DFT results

Pt3Ga2Sn in P2_1/m; DFT-r2SCAN; interband contribution to ε2 at 3 eV 12; interband contribution to ε2 at 5 eV 8.2
Cs3Am2Cl8 in P-1; DFT-HSE06; calculated min. direct gap 0.18 eV
CaAg2CuF6 in P2_1/c; DFT-r2SCAN; ΔHf -2.25 eV atom⁻¹
ordered Rb0.5K0.5AuTe in P-3m1; r2SCAN+rVV10; interband contribution to ε2 at 3 eV 4.2; interband contribution to ε2 at 5 eV 4.6
SrMg2F6 in P-31m; DFT-r2SCAN; G-modulus 33.5 GPa; Young's modulus of elasticity 87.3 GPa; lateral contraction ratio ν 0.30; theoretical density 3.39 g/cm³; bulk modulus under hydrostatic loading 72.7 GPa; universal anisotropy index (5G_V/GR + KV/KR − 6) 1.0
CsBiCuBr6 in P1; r2SCAN+rVV10; E_above_hull 53 meV/atom; cohesion energy 2.76 eV atom⁻¹; theoretical density 4.90 g/cm³; E_form (SOC) -0.907 eV atom⁻¹
La4AlSi3 in Pmm2; DFT-r2SCAN; Si–Si nearest-neighbor distance 2.52 angstrom; nearest-neighbour bond length d(Al–Si) 2.55 angstrom; nearest-neighbour bond length d(La–Si) 3.19 angstrom; nearest-neighbour bond length d(La–Al) 3.21 angstrom
Ca2LaPaN4 in P2/m; DFT-r2SCAN; c-axis hole mass mh,c 1.5 m_e; hole effective mass along b 5.9 m_e; mh* normal to the bc plane 9.0 m_e
La2CuGa7 in P-4m2; DFT-r2SCAN; mean atomic volume 19.7 Å³ per atom
Sr2IrSi3 in Fmmm; DFT-r2SCAN; average Bader volume of Sr 19.1 Å^3; average Bader volume of Ir 32.1 Å^3; average Bader volume of Si 23.0 Å^3
Y2NiAlO6 in P2_1/c; r2SCAN+U; nearest-neighbour bond length d(Al–O) 1.85 angstrom; nearest-neighbour bond length d(Ni–O) 1.89 angstrom; nearest-neighbour bond length d(Y–O) 2.25 angstrom
In2NbCl6 in P2_1/c; r2SCAN+rVV10 shifted to the HSE06 gap; calculated onset energy in excess of the band gap Eg 0.14 eV; photon energy at which the direct absorption coefficient reaches 10 μm⁻¹ 1.65 eV; direct optical absorption coefficient α at λ = 589 nm 3.5 per μm; limiting efficiency of a 0.5-micrometre-thick solar cell based on the direct absorption spectrum 14.9 %
BaSrPd4Si2 in P-6m2; DFT-r2SCAN; volume-specific absorption cross-section σ_abs/V of a small sphere in H₂O (400–700 nm) 34 μm²/μm³; volume-specific absorption cross-section σ_abs/V of a small sphere in H₂O (700–1350 nm) 2.9 μm²/μm³
BaMg2ZnSi in I4mm; DFT-r2SCAN; nearest-neighbour bond length d(Zn–Si) 2.53 angstrom; nearest-neighbour bond length d(Mg–Si) 2.80 angstrom; nearest-neighbour bond length d(Ba–Si) 3.48 angstrom
KMg3AlSi3O10(OH)2 in P1; DFT-r2SCAN; electron effective mass m* 0.56 m_e
Au8GaGe2 in P2/m; DFT-r2SCAN; interband contribution to ε2 at 0.5 eV 91; interband contribution to ε2 at 0.75 eV 69; interband contribution to ε2 at 1 eV 52; interband contribution to ε2 at 1.25 eV 41; interband contribution to ε2 at 1.5 eV 30; interband contribution to ε2 at 2 eV 16